First-principles data

Crystal	Space group	Case	Functional	Remark	Result
MgZn2SSe2	P3m1, #156	(11-20) slab, 4.0 Å thick film	optPBE-vdW	-	ionisation energy 6.13 eV
Hf2AlGe4	P-4m2, #115	Zr substituting for Hf (Zr_Hf), 1 of 8 replaced	rev-vdW-DF2	doubtful: it includes the strain energy of another functional's geometry	ΔE_sub -0.38 eV
Pb3CdSSe3	Cm, #8	-	PBEsol	-	CBM effective mass 0.19 m_0
ordered Si0.5Ge0.25Sn0.25	R3m, #160	-	r2SCAN	-	calculated occupied-unoccupied gap 0.138 eV
hexagonal WSi2	-	Pd substituting for W (Pd_W), 1 of 9 replaced	rev-vdW-DF2	-	calculated occupied-unoccupied gap 0.000 eV
In2SnTeO8	Cmmm, #65	-	r²SCAN0	-	calculated widest band gap in the vicinity of the Fermi level 3.602 eV; calculated occupied-unoccupied gap 3.602 eV
Co5PtAl6	Cmmm, #65	neutral Al on the Co site (Al_Co) (site 3 of 3), supercell size: 36 atoms	r2SCAN	-	density of states within about 0.4 eV of the Fermi energy 0.322 states/eV per atom; spin polarization near the Fermi level 34.09 %; net spin magnetic moment per cell 8.029 Bohr magnetons; highest spin moment of any atom 0.877 Bohr magnetons
Ba2CuWO6	I4/mmm, #139	neutral Ba-site vacancy (V_Ba), supercell size: 30 atoms	PBEsol	doubtful: the moment doesn't fit the electron count, so bands are partly filled on this k-mesh	density of states within about 0.4 eV of the Fermi energy 0.444 states/eV per atom; spin polarization near the Fermi level -1.82 %; net spin magnetic moment per cell 0.516 Bohr magnetons; highest spin moment of any atom 0.210 Bohr magnetons
PdAu2Zn6	C2/m	(100) surface, 4.2 Å film	LDA	-	workfunction 4.16 eV
cubic Y2O3	-	Cd substituting for Y (Cd_Y) (site 1 of 2), 1 of 16 replaced	TASK	-	net spin magnetic moment per cell 1 Bohr magnetons; highest spin moment of any atom 0.118 Bohr magnetons
Li6NCl3	P-3m1, #164	(11-20) slab, 5.4 Å thick film	PET-OMat-S (machine-learned potential)	-	specific surface energy 0.38 J/m2
TiPtSe4	C2/m, #12	isolated sheet, 3L	rVV10	-	cleaving energy 0.48 J/m2
CaSbO4	P-1	Cl substituting for O (site 2 of 4), 1 in 16	r2SCAN	doubtful	calculated widest band gap in the vicinity of the Fermi level 1.326 eV
WSnS4	P-3m1, #164	neutral Sn-site vacancy (V_Sn), 48-atom simulation cell, with respect to the elemental phases	r²SCAN+D3(BJ)	-	formation enthalpy 3.73 eV
Ni6AuIn4Bi	P-6m2, #187	Pb substituting for In (Pb_In) (site 2 of 3), 1 of 12 replaced	PBEsol	-	density of states within about 0.4 eV of the Fermi energy 0.557 states/eV per atom
MnAu6Ag2	C2/m	-	PET-OMat-S (machine-learned potential)	-	V/N 17.6 A^3/atom
Hf2PtAu	P21/m, #11	-	r2SCAN	-	V/N 19.3 A^3/atom
CuRuBr6	C2/m, #12	isolated sheet, 2L	rVV10	-	workfunction 6.25 eV
Pt2AgB	R3m	(11-20) surface, 9.1 Å film	PET-MAD-S 1.6 (machine-learned potential)	-	specific surface energy 1.34 J/m2
YSc2Rh3	P4/mmm, #123	-	LDA	-	density of states within about 0.4 eV of the Fermi energy 0.469 states/eV per atom
MoOCl3	C2	N substituting for O, 1 in 6	HISS	doubtful	calculated widest band gap in the vicinity of the Fermi level 2.276 eV
Ba6PdAu2Ag	R3	neutral Au vacancy (next to 1 Ag and 6 Ba), 30-atom cell	BEEF-vdW	-	density of states within about 0.4 eV of the Fermi energy 0.768 states/eV per atom
HfFe4Ge6	I-42m	-	PET-OMat-S (machine-learned potential)	without LO-TO splitting	highest Γ-point phonon frequency 372 1/cm
PbFe2HfO6	Amm2, #38	neutral O-site vacancy (V_O) (next to 2 Fe and 1 Hf), 30-atom simulation cell, with respect to the elemental phases	PBEsol	not the ground state	formation enthalpy 4.14 eV
Pd8SnAs2	P-1, #2	-	PET-MAD-S 1.6 (machine-learned potential)	without LO-TO splitting	highest Γ-point phonon frequency 234 1/cm
TiNiCu2	-	(010) film, about 8 Å thick (on the ordered crystal's own axes)	PBEsol	-	workfunction 4.20 eV
FePtMn2Ni4	Amm2, #38	-	PBEsol	-	enthalpy of formation -0.05 eV/atom
In2NP	Pmm2, #25	Sb substituting for N (Sb_N) (site 2 of 2), 1 of 6 replaced	r2SCAN	-	calculated occupied-unoccupied gap 0.000 eV
ordered Si1.5Ge0.5C	Cmc21, #36	-	LDA	-	enthalpy of formation 0.05 eV/atom
Hf2ZrC2N	P3m1, #156	-	rVV10	-	density of states within about 0.2 eV of the Fermi energy 0.168 states/eV per atom
Ti4AuGa3	P4/mmm, #123	-	r2SCAN	-	V/N 15.8 A^3/atom
Mg2LaSi2	P4/mmm, #123	neutral Si-site vacancy (V_Si), 40-atom simulation cell, with respect to the elemental phases	optB88-vdW	doubtful: it includes the strain energy of another functional's geometry	formation enthalpy 1.02 eV